Simulation summary

Crystal, Case, Theory, Remark, Quadrupole coupling C_Q of ¹⁷O [MHz]
a-InGaZnO4 (cooling rate 270 K/ps), "O atom (bonded to 1 In, 1 Ga and 2 Zn; 3.70 Å from the defect) at an O vacancy (charge +2; the missing O was bonded to 1 In and 2 Zn; nearest metals Zn at 2.6 Å, Zn at 2.7 Å, In at 3.1 Å, Zn at 3.5 Å and Ga at 3.6 Å)", LAK on r2SCAN geometries, such values missed their lab check; a learned potential made the glass; includes a lasting rearrangement of the glass, 1.25